Calculated properties

Crystal  Space group  System  Method  Result
Cr2 Mn1 V1  I4/mmm  -  optB86b-vdW  N(E) within ~0.2 eV of E<sub>F</sub> 0.681 states/eV per atom
ordered ScSe<sub>0.8</sub>S<sub>0.2</sub>  I4/m  -  HISS+SOC  N(E) within ~0.2 eV of E<sub>F</sub> 0.284 states/eV per atom
Cr1 Mo1 N4 V2 (11-20) surface  P3m1  film thickness 4.1 Å  r2SCAN meta-GGA  N(E) within ~0.2 eV of E<sub>F</sub> 0.693 states/eV per atom
IrCoPtAl  P4mm  (110) surface, 7.8 Å film  DFT-LDA  N(E) within ~0.2 eV of E<sub>F</sub> 1.077 states/eV per atom; spin polarisation near the Fermi level -55.66 %; maximum spin magnetic moment on a single atom 1.891 μ_B